hexagonal MoTaSe₂Te₂ (P6̄m2); rev-vdW-DF2; density ρ: 8.134 g/cm³; mean nearest-neighbour distance: 2.680 Å; a-axis length: 3.459 Å; unit-cell parameter c: 13.59 Å; ⟨d⟩ from the Ta site to its 6 NNs: 2.784 Å
cubic strontium stannate (Pm3̄m); DFT-PBE; density ρ: 6.122 g/cm³; mean nearest-neighbour distance: 2.220 Å; a-axis length: 4.101 Å; ⟨d⟩ from the Sn site to its 6 NNs: 2.051 Å; vs measured: SrSnO3 (orthorhombic, Pnma): density 6.56 g/cm³ (powder, X-ray density)
rhombohedral GaInNAs (R3m); DFT-PBE; density ρ: 5.720 g/cm³; mean nearest-neighbour distance: 2.272 Å; a-axis length: 3.789 Å; unit-cell parameter c: 38.32 Å; ⟨d⟩ from the N site to its 4 NNs: 2.241 Å
hexagonal NbMnSi (niobium manganese silicide) (P6̄2m); DFT-PBEsol; density ρ: 7.245 g/cm³; mean nearest-neighbour distance: 2.439 Å; a-axis length: 6.369 Å; unit-cell parameter c: 3.444 Å; ⟨d⟩ from the Si site to its 9 NNs: 2.500 Å; vs measured: a = 6.416, c = 3.553 Å (Fe2P type, 293 K)
Sn5C3Ge2 (P3m1); DFT-PBE; density ρ: 6.035 g/cm³; mean nearest-neighbour distance: 2.380 Å; a-axis length: 3.602 Å; unit-cell parameter c: 18.98 Å; average first-shell bond length around the Sn site: 2.743 Å
tetragonal PbP (lead phosphide) (P4/mmm); DFT-r2SCAN; density ρ: 7.889 g/cm³; mean nearest-neighbour distance: 2.873 Å; a-axis length: 2.954 Å; unit-cell parameter c: 5.745 Å; ⟨d⟩ from the P site to its 6 NNs: 2.927 Å
rock salt aluminum arsenide (Fm3̄m); DFT-r2SCAN; density ρ: 4.653 g/cm³; mean nearest-neighbour distance: 2.630 Å; a-axis length: 5.259 Å; minimum Al–neighbor distance d_min: 2.630 Å; vs measured: AlAs (F-43m): density 3.79 g/cm³ (298 K)
orthorhombic CsAuCuBr₃ (cesium gold copper bromide) (Ama2); DFT-PBE; density ρ: 5.045 g/cm³; mean nearest-neighbour distance: 2.691 Å; a-axis length: 6.196 Å; b-axis length: 14.29 Å; unit-cell parameter c: 9.414 Å; average first-shell bond length around the Br site: 2.713 Å
monoclinic CdBi₂O₆ (cadmium bismuth oxide) (C2/m); DFT-PBEsol; density ρ: 7.733 g/cm³; mean nearest-neighbour distance: 2.083 Å; a-axis length: 10.73 Å; b-axis length: 4.074 Å; unit-cell parameter c: 7.150 Å; β angle of the conventional unit cell: 120.6 °
tetragonal Mg₂ZrTiO₆ (magnesium zirconium titanium oxide) (I4mm); DFT-PBEsol; density ρ: 3.542 g/cm³; mean nearest-neighbour distance: 1.915 Å; a-axis length: 5.335 Å; unit-cell parameter c: 9.348 Å; ⟨d⟩ from the Mg site to its 4 NNs: 2.073 Å
trigonal ordered Cd₀.₅Zn₀.₅Se (P3m1); DFT-r2SCAN; density ρ: 5.421 g/cm³; mean nearest-neighbour distance: 2.516 Å; a-axis length: 4.155 Å; unit-cell parameter c: 20.64 Å; ⟨d⟩ from the Se site to its 4 NNs: 2.559 Å
tetragonal PdPb₂ intermetallic (I4/mcm); DFT-r2SCAN; density ρ: 12.16 g/cm³; mean nearest-neighbour distance: 2.976 Å; a-axis length: 6.938 Å; unit-cell parameter c: 5.907 Å; ⟨d⟩ from the Pd site to its 10 NNs: 2.981 Å; vs measured: a = 6.865, c = 5.844 Å (C16)
PrN (Fm-3m), +1% biaxial strain in the (001) plane; DFT-PBEsol; density ρ: 8.244 g/cm³; mean nearest-neighbour distance: 2.471 Å; minimum distance from Pr to its nearest neighbors: 2.471 Å; distance from Pr to its farthest first-shell neighbor: 2.512 Å; out-of-plane strain normal to (001): -0.651 %; vs measured: unstrained PrN (rock salt, Fm-3m): density 7.46 g/cm³
hexagonal CoSi (cobalt monosilicide) (P6₃/mmc); DFT-PBEsol; density ρ: 5.017 g/cm³; mean nearest-neighbour distance: 2.220 Å; a-axis length: 3.870 Å; unit-cell parameter c: 4.440 Å; minimum Co–neighbor distance d_min: 2.220 Å; vs measured: CoSi (P213): density 6.56 g/cm³ (300 K)
trigonal ordered In₀.₅Al₀.₅P (P3m1); DFT-PBE; density ρ: 3.601 g/cm³; mean nearest-neighbour distance: 2.432 Å; a-axis length: 4.038 Å; unit-cell parameter c: 6.653 Å; ⟨d⟩ from the P site to its 4 NNs: 2.482 Å
Au2NiSn (Fm-3m); DFT-PBEsol; density ρ: 14.38 g/cm³; mean nearest-neighbour distance: 2.777 Å; a-axis length: 6.414 Å; ⟨d⟩ from the Au site to its 8 NNs: 2.777 Å
Ca3BPO3 (P63/mmc); DFT-PBEsol; density ρ: 2.710 g/cm³; mean nearest-neighbour distance: 1.946 Å; a-axis length: 5.033 Å; unit-cell parameter c: 11.73 Å; average first-shell bond length around the Ca site: 2.417 Å
Ge2Ga2S5 (P-3m1); rev-vdW-DF2; density ρ: 4.260 g/cm³; mean nearest-neighbour distance: 2.524 Å; a-axis length: 3.659 Å; unit-cell parameter c: 14.96 Å; average first-shell bond length around the S site: 2.598 Å
monoclinic LiNaCo₂O₄ (lithium sodium cobalt oxide) (C2/m); DFT-PBEsol; density ρ: 5.084 g/cm³; mean nearest-neighbour distance: 1.974 Å; a-axis length: 9.909 Å; b-axis length: 2.855 Å; unit-cell parameter c: 4.957 Å; β angle of the conventional unit cell: 99.43 °
tetragonal GeYSbS₄ (I4̄m2); DFT-PBE; density ρ: 4.157 g/cm³; mean nearest-neighbour distance: 2.719 Å; a-axis length: 5.494 Å; unit-cell parameter c: 10.89 Å; ⟨d⟩ from the Y site to its 6 NNs: 2.738 Å
trigonal Mn₂PBr (P3m1); DFT-PBEsol (remark: not the ground state); density ρ: 4.807 g/cm³; mean nearest-neighbour distance: 2.320 Å; a-axis length: 3.415 Å; unit-cell parameter c: 7.549 Å; ⟨d⟩ from the Br site to its 4 NNs: 2.576 Å
TiSeS (P3m1); r2SCAN+D3(BJ); density ρ: 4.235 g/cm³; mean nearest-neighbour distance: 2.457 Å; a-axis length: 3.467 Å; unit-cell parameter c: 11.97 Å; ⟨d⟩ from the Ti site to its 6 NNs: 2.482 Å
tetragonal CuCs₂AsBr₆ (P4/mmm); DFT-PBEsol; density ρ: 4.946 g/cm³; mean nearest-neighbour distance: 2.832 Å; a-axis length: 5.251 Å; unit-cell parameter c: 10.76 Å; ⟨d⟩ from the As site to its 6 NNs: 2.634 Å
rhombohedral YGa₄N₅ (yttrium gallium nitride) (R3̄m); DFT-PBEsol; density ρ: 6.997 g/cm³; mean nearest-neighbour distance: 2.164 Å; a-axis length: 3.103 Å; unit-cell parameter c: 37.39 Å; ⟨d⟩ from the Ga site to its 6 NNs: 2.154 Å